First-principles data

Crystal; Space group; Method; Result
Ga2Ni4Co2C; P4/mmm, No. 123; r²SCAN; "plasma frequency 1.42 eV; Fermi velocity vF (rms) 2.03 ×10⁵ m/s; product of resistivity and mean free path 51.2 ×10⁻¹⁶ Ω m²; plasma frequency along the direction where it is lowest 1.41 eV; maximum Drude plasma frequency 1.45 eV; resistivity × MFP along the best axis 50.7 ×10⁻¹⁶ Ω m²"
Ni5BaSb2; Immm, No. 71; r²SCAN; "imaginary part of the interband dielectric function at 0.5 eV 72; imaginary part of the interband dielectric function at 0.75 eV 52; imaginary part of the interband dielectric function at 1 eV 34; imaginary part of the interband dielectric function at 1.25 eV 26; imaginary part of the interband dielectric function at 1.5 eV 18; imaginary part of the interband dielectric function at 2 eV 11"
Mo4Nd2O15; P-1, No. 2; r2SCAN shifted to the HSE06 gap; "refractive index at 589 nm for light polarized at 59° to b 2.04; refractive index n for 589 nm light polarised at 27° to the c axis 2.08; 589 nm refractive index along an indicatrix axis inclined at 27° to a 2.10"
Y2Ir2ZnAl; Ibam; r²SCAN; atomic volume 19.3 Å³/atom